First-principles data

Ti3FeN (Cmcm) by r²SCAN => mean atoms-in-molecules (AIM) charge on Ti 1.28 e, mean atoms-in-molecules (AIM) charge on Fe -1.98 e, mean atoms-in-molecules (AIM) charge on N -1.85 e
YNiGaAl3 (Cmcm) by r²SCAN => Y 4d partial density of states at the Fermi level per eV per Y atom 0.49, Ni 3d partial density of states at the Fermi level per eV per Ni atom 0.28, Ga 4s partial density of states at the Fermi level per eV per Ga atom 0.066, Ga 4p partial density of states at the Fermi level per eV per Ga atom 0.24, Al 3p partial density of states at the Fermi level per eV per Al atom 0.21
rubidium triborate (RbB3O5) (P2_12_12_1) by HSE => calculated Eg^dir 7.24 eV, calculated Eg (with SOC) 7.21 eV
Y3InGa (Fmm2) by r²SCAN => mean atoms-in-molecules (AIM) charge on Y 1.46 e, mean atoms-in-molecules (AIM) charge on In -2.10 e, mean atoms-in-molecules (AIM) charge on Ga -2.28 e
CaRuSi3 (I4mm) by r²SCAN => cell volume per atom 17.1 A^3/atom
FrGdZnSe3 (Cmcm) by r2SCAN+rVV10 => mean atoms-in-molecules (AIM) charge on Fr 0.82 e, mean atoms-in-molecules (AIM) charge on Gd 1.86 e, mean atoms-in-molecules (AIM) charge on Zn 0.73 e, mean atoms-in-molecules (AIM) charge on Se -1.14 e
Tb2Ir3Ge5 (Ibam) by r²SCAN => unscreened free-carrier plasma energy ħω_p 2.57 eV, smallest principal value of unscreened ħω_p 2.51 eV, energy of the lowest-lying plasmon 18.13 eV, absorptance averaged over the solar spectrum in the opaque limit 51 %, luminous transmittance of a 10 nm thick film 31 %, hyperbolic bandwidth 0.00 eV
La3NbO4S3 (Pna2_1) by r²SCAN => nearest-neighbour Nb–O distance 1.91 Å, nearest-neighbour La–O distance 2.38 Å, nearest-neighbour Nb–S distance 2.63 Å, nearest-neighbour La–S distance 2.88 Å